First-principles data

## Ca-Y-In compound CaY3In4 [R-3m, No. 166]
r2SCAN meta-GGA results
Fermi-level DOS projected onto Ca 3d orbitals (per eV per Ca atom): 0.43
Fermi-level DOS projected onto Y 4d orbitals (per eV per Y atom): 0.72
Fermi-level DOS projected onto In 5s orbitals (per eV per In atom): 0.053
Fermi-level DOS projected onto In 5p orbitals (per eV per In atom): 0.24

## sodium yttrium plutonium selenide (Na3YPu2Se6) [C2/m, No. 12]
r2SCAN+rVV10 results
depth of the other spin channel's band edge below the valence band maximum: 1.32 eV
opposite-spin CBM relative to the overall CBM: 0.92 eV

## sodium lead chloride (Na2Pb3Cl8) [C2/m, No. 12]
r2SCAN shifted to the HSE06 gap with spin–orbit coupling results
589 nm refractive index along an indicatrix axis inclined at 4° to a: 1.99
real part of the refractive index for E ∥ b at 589 nm: 2.01
RI at 589 nm (close to the ab-plane normal): 2.01

## strontium rhodium ruthenium oxide (Sr3RhRu2O9) [P-3m1, No. 164], 99Ru Mössbauer parameters
r2SCAN meta-GGA results
Ru Mössbauer shift δ (w.r.t. Ru metal): -0.23 mm/s
signed quadrupole coupling constant (QCC) of Ru: -0.02 mm/s
electric field gradient V_zz at Ru: -0.22 ×10²¹ V/m²
asymmetry parameter η of the Ru EFG tensor: 0.00

## BaMgAg4In2 [R-3m]
r2SCAN meta-GGA results
reflection dip wavelength λ_dip: 560 nm
reflectivity at the dip wavelength: 53 %

## Pd-Au-Zn compound Pd6AuZn [C2/m, No. 12]
r2SCAN meta-GGA results
R(450 nm): 57 %
R(550 nm): 63 %
R(633 nm): 66 %
R(650 nm): 67 %

## strontium lanthanum iron oxide (Sr3LaFe4O12) [Im-3m, No. 229]
r2SCAN+U results
remark: metallic, and in good metals electrons carry most of the heat
B/G ratio: 1.75
longitudinal elastic wave velocity (v_l): 7.22 km s⁻¹
speed of sound (transverse waves): 4.11 km s⁻¹
v_m: 4.57 km s⁻¹
Debye temperature: 602 K
minimum phonon thermal conductivity: 1.7 W/(m K)

## LaNi2SbP [P4/nmm, No. 129]
r2SCAN meta-GGA results
N(E_F): 0.39 per eV per atom